DFT results

InGaZnO4 in the amorphous state, O atom (bonded to 1 Ga and 2 Zn; 2.58 Å from the defect) at interstitial H (charge -1; as H on metal; nearest metals Ga at 1.7 Å, Zn at 1.7 Å, Zn at 2.8 Å, Ga at 3.1 Å and Zn at 3.2 Å); HSE06 on r²SCAN geometries (remark: such values missed their lab check; a learned potential made the glass; usually not the lowest form at this charge); quadrupole coupling C_Q of ¹⁷O: -4.65 MHz